First-principles data

r2SCAN+U predicts that CsNiAcF6 (space group Imma, orthorhombic) has a Vzz(Cs) of 7.51 ×10²¹ V/m², an asymmetry parameter η of the Cs EFG tensor of 0.13, a magnitude of the Cs quadrupole coupling constant of 0.622 MHz, a maximum cesium nuclear quadrupole resonance (NQR) frequency of 0.133 MHz, a Vzz(Ni) of 4.08 ×10²¹ V/m² and an asymmetry parameter η of the Ni EFG tensor of 0.01.
r2SCAN predicts that ZrRh (space group Cmcm, orthorhombic) has a Vzz(Zr) of 3.85 ×10²¹ V/m², an asymmetry parameter η of the Zr EFG tensor of 0.72, a magnitude of the Zr quadrupole coupling constant of 16.4 MHz, a maximum zirconium nuclear quadrupole resonance (NQR) frequency of 4.54 MHz, a Vzz(Rh) of -2.67 ×10²¹ V/m² and an asymmetry parameter η of the Rh EFG tensor of 0.54.
r2SCAN+rVV10 predicts that BaSrRu2Si2 (space group P4mm, tetragonal) has a Vzz(Ba) of -7.41 ×10²¹ V/m², an asymmetry parameter η of the Ba EFG tensor of 0.00, a magnitude of the Ba quadrupole coupling constant of 42.3 MHz, a maximum barium nuclear quadrupole resonance (NQR) frequency of 21.2 MHz, a Vzz(Sr) of -2.75 ×10²¹ V/m² and an asymmetry parameter η of the Sr EFG tensor of 0.00.
r2SCAN+U gives BiNiTaO6 (space group P42nm) a Vzz(Bi) of -9.52 ×10²¹ V/m², an asymmetry parameter η of the Bi EFG tensor of 0.24, a magnitude of the Bi quadrupole coupling constant of 97.1 MHz, a maximum bismuth nuclear quadrupole resonance (NQR) frequency of 16.1 MHz, a Vzz(Ni) of -1.59 ×10²¹ V/m² and an asymmetry parameter η of the Ni EFG tensor of 0.50.
r2SCAN+U+rVV10 gives RbTlCo2Br8 (space group P-1, triclinic) a Vzz(Rb) of -2.18 ×10²¹ V/m², an asymmetry parameter η of the Rb EFG tensor of 0.11, a magnitude of the Rb quadrupole coupling constant of 7.03 MHz, a maximum rubidium nuclear quadrupole resonance (NQR) frequency of 3.52 MHz, a Vzz(Tl) of -1.72 ×10²¹ V/m² and an asymmetry parameter η of the Tl EFG tensor of 0.70.
r2SCAN gives HfZrSi (space group P-62m, hexagonal) a Vzz(Hf) of -7.57 ×10²¹ V/m², an asymmetry parameter η of the Hf EFG tensor of 0.79, a magnitude of the Hf quadrupole coupling constant of 616 MHz, a maximum hafnium nuclear quadrupole resonance (NQR) frequency of 123 MHz, a Vzz(Zr) of 2.58 ×10²¹ V/m² and an asymmetry parameter η of the Zr EFG tensor of 0.84.
r2SCAN gives SrAgGe2 (space group Pnma, orthorhombic) a Vzz(Sr) of -1.38 ×10²¹ V/m², an asymmetry parameter η of the Sr EFG tensor of 0.70, a magnitude of the Sr quadrupole coupling constant of 10.1 MHz, a maximum strontium nuclear quadrupole resonance (NQR) frequency of 1.62 MHz, a Vzz(Ag) of 3.66 ×10²¹ V/m² and an asymmetry parameter η of the Ag EFG tensor of 0.35.
r2SCAN+rVV10 gives Y2ScIn3Te6 (space group C2/m) a Vzz(Y) of -0.45 ×10²¹ V/m², an asymmetry parameter η of the Y EFG tensor of 0.63, a Vzz(Sc) of -0.67 ×10²¹ V/m², an asymmetry parameter η of the Sc EFG tensor of 0.69, a magnitude of the Sc quadrupole coupling constant of 3.55 MHz and a maximum scandium nuclear quadrupole resonance (NQR) frequency of 0.723 MHz.